Simulation summary

α-quartz silicon dioxide, F-for-O substitution neighboring an As-for-Si substitution (F_O–As_Si), charge +1, spin 1/2, about C1 symmetry, nucleus: F with 1 Si at 1.58 Å, part of the defect, 2.97 Å from the atom with the most spin
functional: r2SCAN on HSE06 geometries
remark: this charge is never the stable one; in a test radical the isotropic part was over 25% off the all-electron value
isotropic ¹⁹F hyperfine coupling constant: 12.7 MHz
¹⁹F dipolar hyperfine coupling T (A∥ = A_iso + 2T): 2.83 MHz